Nb3Si5C8 (space group P3m1) / optPBE-vdW / volume: 12.1 Å³/atom